{"formula": "Sc₆GeAs₂Te₃", "sg": "P-1, triclinic", "case": "neutral antisite Ge on the Sc sublattice (next to 3 As and 3 Te), relative to the pure elements, supercell of 36 atoms", "xc": "DFT (r2SCAN)", "defect formation energy [eV]": 3.3}